Simulation summary

At the PBEsol level, rhombohedral FeNi$_{4}$Pt$_{2}$ (R$\bar{3}$m) (remark: doubtful: it includes the strain energy of another functional's geometry) shows a formation energy of 0.0 eV per atom.
According to PBE, trigonal Al$_{3}$AsP$_{2}$ (P3m1) (+1.5% [1$\bar{1}$00] uniaxial strain) has a mean transverse strain of -0.358 %.
According to MACE-MPA-0 (machine-learned potential), orthorhombic Ag$_{3}$Ni$_{3}$Sn$_{2}$ (Pmm2) (ε = +1.6% along [001], all other strain components zero) has an energy relative to the unstrained cell of 1.179 meV/atom and a uniaxial stress, positive in tension of 1.420 GPa.
At the rev-vdW-DF2 level, orthorhombic Pb$_{4}$SSe$_{3}$ (Pmm2) shows a formation energy of -0.5 eV per atom.